Computed values

formula  theory  net magnetic moment μ [Bohr magnetons per atom]  experimental value
L12 Ni₃Ga  r²SCAN+rVV10  0.24  Ni3Ga (Pm-3m): saturation moment per atom 0.122 μB (doped with 1 at.% Fe; printed per Fe atom, magnetization)